Simulation summary

crystal & symmetry & method & remark & result \\
\hline
(100)-oriented AgSe$_{2}$ surface & Pa$\bar{3}$, No. 205 & r²SCAN+rVV10 & - & workfunction 5.25 eV \\
Ca$_{8}$N$_{5}$ & C2/m, No. 12 & r²SCAN & the magnetic order is undecided & maximum atomic magnetic moment μ$_{max}$ 0.03 Bohr magnetons; spontaneous magnetization 0.03 T; spin polarization ratio at the Fermi energy (absolute value) 65 % \\
(0001)-oriented hafnium digermanide surface & P6$_{2}$22, No. 180 & r²SCAN & - & workfunction 3.92 eV \\
AuPtEr$_{2}$ & Pmc2$_{1}$, No. 26 & r²SCAN & - & modulus of rigidity 34 GPa; Young's modulus of elasticity 92 GPa \\
CdMn2Cl6 & P-31m & r²SCAN+DMFT at 600 K with no U on the anions & - & photon energy at α = 5 × 10⁴ cm⁻¹ for an insulator in DMFT 5.5 eV; DMFT solar absorptance of an insulating film 200 nm thick 0.00 %; absorption coefficient at a wavelength of 633 nm from dynamical mean-field theory 0.0 per μm; 633 nm optical reflectivity within DMFT 9 %; paramagnetic band gap in the DMFT optical calculation 3.6 eV \\
Ga$_{2}$CaP$_{2}$ & P6$_{3}$/mmc, No. 194 & r²SCAN+rVV10 & - & calculated band gap 0.41 eV \\
orthorhombic ZnSnN2 & Pna21 & r²SCAN & - & r2SCAN-BTE phonon thermal conductivity at room temperature, maximised over all directions 46.81 W/(m·K); mean κ$_{lat}$ at room temperature with no phonon–isotope scattering (r2SCAN phonon BTE) 52.86 W/(m·K); proportion of heat-carrying phonon scattering due to four-phonon interactions in an r2SCAN BTE calculation at room temperature 5.8 %; phonon mean free path at 50% cumulative lattice thermal conductivity at room temperature (BTE, r2SCAN) 266.7 nm; aa component of the lattice thermal conductivity tensor at room temperature (BTE with r2SCAN force constants) 45.13 W/(m·K); BTE-calculated b-direction phonon thermal conductivity κ$_{ph}$ at room temperature in r2SCAN 44.19 W/(m·K) \\
SrNiSn2 & Cmcm & r²SCAN & - & modulus of rigidity 32 GPa; Young's modulus of elasticity 83 GPa \\